At the HSE level, the V-Ni-Ga compound VNi2Ga (P4/mmm, No. 123) (remark: doubtful: it includes the strain energy of another functional's geometry) shows an enthalpy of formation of -0.24 eV/atom.
According to r²SCAN+D4, C5H5ClIN (P21/m) (-2.25% uniaxial strain along [001]) has a hole effective mass (harmonic mean over directions) of 3.428 mₑ.
According to GGA-PBEsol, Na2Zn7Al (P-4m2) has a density ρ of 4.904 g cm⁻³, an average nearest-neighbor distance ⟨dNN⟩ of 2.631 Å and a mean distance d_avg of the 16 nearest atoms from the Na site of 3.280 Å.
According to rVV10, C8H20Cu2I2N4S4 (P-1, No. 2) (under biaxial strain of -0.75% in the (010) plane) has an elastic strain energy of 0.077 meV per atom and a mean in-plane stress (negative in compression) of -0.145 GPa.